a-HfO2 functionalized with OH at 6.7 groups/nm², intact adsorbed Co(CO)3(NO), coverage 0.84 per nm² by r2SCAN on r2SCAN+rVV10 geometries (remark: one small patch, and a learned potential made the glass) → ΔVL on adsorption with respect to the adsorbate-free substrate -0.04 eV